| Compound | Symmetry | Theory | Result |
|---|---|---|---|
| GaAl2N3 | Cm | Boltzmann equation in r²SCAN | share of the lattice thermal conductivity that is tunnelling between modes at 300 K by the Boltzmann equation in r2SCAN 0.10 %; ratio of the best direction's lattice thermal conductivity to the worst's at 300 K by the Boltzmann equation in r2SCAN 1.47; lattice thermal conductivity in its worst direction at 300 K by the Boltzmann equation in r2SCAN 105.80 W/(m K); mean width of the phonons, as a share of their frequency, in r2SCAN at 300 K 0.3 %; mean lattice thermal conductivity at 300 K by the Boltzmann equation in r2SCAN 129.20 W/(m K) |
| Heusler InNi2Ti | - | r²SCAN | shear modulus 51 GPa; Young's modulus 139 GPa |